DFT results

Q: What does r2SCAN give for TaNiP in P63/mmc?
A: The intrinsic resistivity at 300 K is 91.4 μΩ·cm.